* MoCo5 (Cmmm), using the FeCo5 cell parameters: MACE-MPA-0 (machine-learned potential) compression modulus 246 GPa